Simulation summary

Ba2GaNi3 in Pmm2 by r2SCAN → volume 23 Å³/atom